rev-vdW-DF2 gives Ge substituting for one Si atom in the outermost atomic layer of Si-terminated NbSi$_{2}$(10-12) a Δz of Ge from the topmost clean-surface atoms (positive outward) of 0.14 Å, a Ge offset from the lattice site of 0.14 Å, a shortest d(Ge–Si) of 2.57 Å, a shortest d(Ge–Nb) of 2.70 Å, a Bader charge of the germanium atom of -0.38 e and a max. host atom displacement of 0.02 Å.
RPBE on r2SCAN geometries predicts that hafnium on the titanium sublattice at the γ$_{us}$ configuration for (110) slip by 1/2[1-10] in TiN (titanium(III) nitride) in Fm-3m (remark: not checked against measurements) has a segregation energy at the site closest to the fault plane (negative = bound) of 0.114 eV and a segregation energy at the lowest-energy site near the fault (negative = bound) of 0.034 eV.
one-shot HSE06 on r2SCAN+rVV10 orbitals and geometries predicts that an isolated slab with 8 metal-atom layers built from bulk P21/c HfO$_{2}$ in the (001) orientation (with 2 H2O taken up on each face per 26 Å² cell) (remark: not checked against measurements) has an E − E$_{ref}$ (ref.: bulk monoclinic P21/c with isolated H$_{2}$O at 0 K) of 7.1 meV per cation.
PBEsol gives the perovskite phase of CaHfO$_{3}$ ((001) film at 0% biaxial strain, space group Pnma, pseudocubic axes a ≤ b, single domain at 0 K and fixed strain) (remark: not checked against measurements; functionals give different space groups) an effective dielectric constant perpendicular to the film plane over a ±1 MV/cm field range of 25.6, a change in out-of-plane polarization from 0 to 1 MV/cm of 2.18 μC cm⁻² and a stored energy density at an out-of-plane field of 1 MV/cm of 1.09 J/cm³.
optB88-vdW//r2SCAN+rVV10 predicts that the reaction OH* + BuSH → SBu* + H2O (BuSH = butanethiol) on α-cristobalite SiO2(101) with 4.9 single silanols per nm² (1.63 nm² cell) (remark: not checked against measurements) has a reaction energy from the separated reactants to the separated products of 0.15 eV.
rev-vdW-DF2 gives CH$_{2}$CHCH$_{2}$(ads) on Pt(111) (1.29 nm² cell) an E$_{f}$ per adsorbate at 5.4 nm⁻² (average, referenced to CH$_{4}$(g) and H$_{2}$(g)) of 2.47 eV and an E$_{f}$ per adsorbate at 6.2 nm⁻² (average, referenced to CH$_{4}$(g) and H$_{2}$(g)) of 2.80 eV.
vdW-DF2 predicts that RuO$_{4}$ on an otherwise clean Ta(110) surface (coverage 0.81 per nm², reacted: split into RuO (on Ta) and 3 × O (on Ta), 3 Ru-O bonds opened) has a shortest Ru-Ta bond length between adsorbate and surface of 2.44 Å.
HSE06+rVV10 on r2SCAN+rVV10 geometries gives Pt (single atom) / free-standing 1L h-BN with divacancy (where it lands, in a periodic sheet of 70 atoms) an E$_{HOMO}$ − E$_{vac}$ (atom side) of -6.17 eV and a lowest unoccupied level relative to vacuum on the atom side of -4.11 eV.
PBEsol on r2SCAN+rVV10 geometries gives a slab model of the tetragonal Hf$_{0.5}$Zr$_{0.5}$O$_{2}$ (110) surface (P42/nmc, free-standing, 6 cation layers) (indexed on a 3.6 × 3.6 × 5.2 Å cell, Hf and Zr in alternate planes, with 2 H2O taken up on each face per 26 Å² cell) (remark: not checked against measurements; it may have no barrier to the lower form; only metastable) an E − E$_{ref}$ (ref.: bulk monoclinic P21/c with isolated H$_{2}$O at 0 K) of 21.5 meV per cation.
harmonic transition-state theory on rev-vdW-DF2 gives the surface reaction SiH$_{2}$Cl$_{2}$_ads → SiHCl$_{2}$_ads + H_ads on single-crystal Cu(111) (remark: this method missed its lab check on barriers) a log10 of the rate constant of the forward reaction in s⁻¹ at 200 °C of 13.0, a log10 of the rate constant of the forward reaction in s⁻¹ at 300 °C of 13.1, a log10 of the rate constant of the forward reaction in s⁻¹ at 400 °C of 13.1, a log10 of the reverse rate coefficient in s⁻¹ per surface site at 300 °C, for unit coverages of the reacting species of 9.4 and a log10 of the reactive uptake coefficient per gas-surface collision at T = 300 °C of -0.1.
ωB97M-V/SMD//B3LYP-D4 gives the aqueous cleavage of the Si-As bond of Si(OH)3-AsH2 (a cluster model of arsenic-doped silicon) by water (3 further explicit waters, in pure water, associative path) (remark: this method missed its lab check) a ΔE$_{elec}$ of the product complex vs. separated reactants of -112.2 kJ/mol.
RPBE gives a substitutional Zn impurity at the Al site in CuAl$_{2}$ (copper dialuminide) in I4/mcm (remark: not checked against measurements) a relative formation energy of Zn (most stable site = 0) under extreme Cu-rich conditions, at which a native defect forms at no energy cost of 0.00 eV, a relative formation energy of Zn (most stable site = 0) under extreme Al-rich conditions, at which a native defect forms at no energy cost of 0.43 eV and a formation energy relative to the most stable Zn site, at the midpoint of the chemical potential range of 0.00 eV.
r2SCAN+rVV10 predicts that the etch step *AgBr + *Br → AgBr2(g) (the Ag is an adatom, and takes Br from the terrace) on (111) surface of silver carrying 3.5 Br per nm² on the terrace (1.15 nm² cell) (remark: not checked against measurements; another form of the site takes a further ligand with no barrier) has a ΔE$_{rxn}$ before desorption of the products of -0.05 eV and an E(adsorbed product, lowest form found) − E(reactant state) of -0.32 eV.
scalar-relativistic CCSD(T) predicts that an isolated neutral Mo–Ba atom pair (lowest electronic state found, spin-unrestricted) (remark: less sure, as one determinant describes the pair poorly; unlike r2SCAN's) has a N$_{α}$ − N$_{β}$ at R = 2 Å of 2 and a N$_{α}$ − N$_{β}$ at R = 2.2 Å of 2.
PBEsol predicts that Ta/N co-substituted anatase TiO$_{2}$ with 1 Ta on the Ti sublattice and 1 N on the O sublattice per 8 f.u. (lowest arrangement found, stress-free, space group Cm, the ideal anatase cell's axes a ≤ b, single domain at 0 K and fixed strain) (remark: the same calculation in r2SCAN+rVV10 missed its lab check) has a Tr(ε$_{static}$)/3 of 55.2, an ε$_{s}$ along a of 62.1, a zero-frequency dielectric constant for E ∥ b of 75.2 and a static ε$_{r}$ along c of 28.1.
LDA predicts that (Mg, Nb) co-doped layered hexagonal GaN with 8.33% Mg and 4.17% Nb on the cation sites, layers held flat (stress-free, one quasi-random Ga42Mg4Nb2N48 cell) (remark: not checked against measurements) has an energy relative to the wurtzite phase of 381.3 meV per formula unit.